Calculated properties

OH-terminated α-cristobalite SiO$_2$(101) with 4.9 single Si-OH groups per nm², gain peak (mostly the O-H stretch of weakly hydrogen-bonded OH bonded to Si) in the infrared difference spectrum (after less before, reacting groups only, field normal to the surface, 20 cm-1 line width) of the step O-SiMe3* + AlMe2(OiPr) → O-AlMe(OiPr)* + SiMe4 (earlier: SiMe3(NMe2) binds at O-H and loses NMe2 as HNMe2), computational cell 1.6 nm² in area by r2SCAN+rVV10 (remark: not checked against measurements; the product may have lower forms) -> infrared intensity gained (per cell, as that of one line of the same height) 18 km/mol